## ZnEt2 adsorbed on bare hexagonal La2O3(0001), molecular adsorption, coverage 0.83 nm⁻²
r2SCAN+rVV10 results
shortest bond from adsorbate C to surface La: 3.22 Å
shortest bond from adsorbate H to surface La: 2.67 Å
shortest bond from adsorbate Zn to surface O: 2.07 Å
largest change in Zn-C bond length on adsorption: 0.051 Å